- AlFeMn6O2 (space group Fm-3m): MS-B86bl net moment 2.16 μB per atom
- AlIrTiCa (space group F-43m): N12 lowest optical phonon at the zone centre (negative if imaginary) 146.5 cm⁻¹, birefringence (extraordinary less ordinary index) 0.000
- SnTa2ZrSe8 (space group P2/m), -1% uniaxial strain along [010]: SCAN+rVV10 energy relative to the unstrained cell 0.884 meV/atom, uniaxial stress, positive in tension -1.131 GPa
- RuNbLiSi (space group F-43m): PET-OMat-S+D3(BJ) (machine-learned potential) energy of formation -0.59 eV per atom
- Co6WTa (space group Pmm2), -2% biaxial strain in the (001) plane: PET-OMat-S (machine-learned potential) energy relative to the unstrained cell 13.12 meV/atom, mean in-plane stress, positive in tension -9.010 GPa
- Bi2Sb4SeTe8 (space group Cm), +1.2% biaxial strain in the (001) plane: rev-vdW-DF2 (remark: doubtful: the gap is so narrow that the bands may be crossed or inverted) calculated smallest direct gap 0.117 eV
- In2Te2S3 (space group C2/m): rev-vdW-DF2 calculated band gap 0.29 eV
- Al6Cu2NiPt (space group P3m1), -0.5% biaxial strain in the (0001) plane: PET-OMat-S (machine-learned potential) volume 14.9 Å³ per atom